At the r2SCAN+rVV10 level, TlRhNpSe3 (Cmcm) shows a size of the spin moment per neptunium atom with spin-orbit interaction included of 3.01 μ_B and a net spin moment with SOC of 0.09 μB per formula unit.